cubic Pd6AlIn [Fm-3m], (1+1) SL; DFT (LDA); N(E) within ~0.4 eV of EF 0.772 states/eV per atom
tetragonal Ti2Cu3 [I4/mmm]; DFT-PBEsol; N(E) within ~0.4 eV of EF 0.868 states/eV per atom; near-EF spin polarization 1.70 %; highest spin moment of any atom 0.286 μ_B
cubic Zr3In [Pm-3n]; DFT (LDA); N(E) within ~0.4 eV of EF 1.169 states/eV per atom
tetragonal LaAuCuSn2 [P4/nmm]; DFT-PBEsol (remark: doubtful); N(E) within ~0.4 eV of EF 0.362 states/eV per atom
hexagonal InSnCu2 [P-6m2], (1+1) SL; DFT-PBEsol; N(E) within ~0.4 eV of EF 0.343 states/eV per atom; shear modulus (VRH average) 33.55 GPa; VRH Young's modulus 89.72 GPa; highest Γ-point phonon frequency of the simulation cell 229.1 cm-1; Poisson's ratio (Voigt–Reuss–Hill average) 0.337; isotropic aggregate VP 4.067 km s⁻¹
cubic YGa2 [Fd-3m]; r2SCAN+SOC; N(E) within ~0.4 eV of EF 0.393 states/eV per atom
orthorhombic TaMoRu2Si2 [Pmm2], (1+1) SL; DFT-HSE06; N(E) within ~0.4 eV of EF 0.369 states/eV per atom
tetragonal CuO [P42/mmc]; PBEsol+U; N(E) within ~0.4 eV of EF 0.518 states/eV per atom
orthorhombic Mn2FeIr2CoAlGa [Pmm2], (1+1) SL; DFT (LDA) (remark: doubtful: the cells may differ in a second way, such as a distortion that only some of them made, so their differences needn't come from the stated change); N(E) within ~0.4 eV of EF 0.784 states/eV per atom; near-EF spin polarization 68.36 %
hexagonal Mg4NiPdAl2 [P-6m2], (3+3) SL; r2SCAN-L (remark: doubtful: the k-mesh, or the interpolation on it, may be too coarse); N(E) within ~0.4 eV of EF 0.337 states/eV per atom
trigonal Au2In2Sb [P-3m1]; DFT-PBEsol; N(E) within ~0.4 eV of EF 0.396 states/eV per atom
alpha-TiCr2; HISS; N(E) within ~0.4 eV of EF 0.346 states/eV per atom; shear modulus (VRH average) 74.99 GPa; VRH Young's modulus 204.1 GPa; elastic stiffness c11 307.3 GPa; elastic stiffness c12 213.8 GPa; elastic stiffness c44 102.9 GPa
orthorhombic HfZrIr3Ni3 [Pmm2], (1+1) SL; BLYP; N(E) within ~0.4 eV of EF 0.811 states/eV per atom
L12 Pt3Sn [Pm-3m]; DFT-r2SCAN; N(E) within ~0.4 eV of EF 0.318 states/eV per atom
hexagonal Zr3Pb [P63/mmc]; DFT-PBEsol; N(E) within ~0.4 eV of EF 0.991 states/eV per atom
Fe2Co4ZnSi [P4/nmm], 2 + 2 superlattice; DFT-r2SCAN; N(E) within ~0.4 eV of EF 0.394 states/eV per atom; near-EF spin polarization -11.68 %; shear modulus (VRH average) 107.7 GPa; VRH Young's modulus 275.6 GPa; highest spin moment of any atom 2.952 μ_B; mL (most magnetic element) 0.039 μ_B